Formula & System & Method & Magnetic moment within the Ga's atomic spheres (at 9.76 fs) [μB] & Magnetic moment within the Ga's atomic spheres (at 19.12 fs) [μB] & Magnetic moment within the Ga's atomic spheres (at 29.64 fs) [μB] & Magnetic moment within the Ga's atomic spheres (at 41.08 fs) [μB] & Magnetic moment within the Ga's atomic spheres (at 55.33 fs) [μB] & Magnetic moment within the Ga's atomic spheres (at 68.4 fs) [μB] \\
\hline
β-Ga2O3(010) (clean, reconstructed surface) & recoil ejection of Ga from the surface, kick 25° from the outward normal at a random open azimuth to the Ga atom, which has 4 Ga-O bonds to the surface and lies 0.29 Å below the highest atom, 1.37 nm² cell at 0 K, one trajectory after a recoil of 15.52 eV & r2SCAN molecular dynamics & 0.00 & 0.21 & 0.22 & 0.02 & 0.00 & 0.00 \\